When the rock-salt scandium bismuthide (110) surface (thickness t = 14.7 Å) is calculated with PBE, the calculated Eg is 0.00 eV.